LaPd₇As₂ (I4/mmm)
functional: r2SCAN meta-GGA
volume: 17.6 Å³ per atom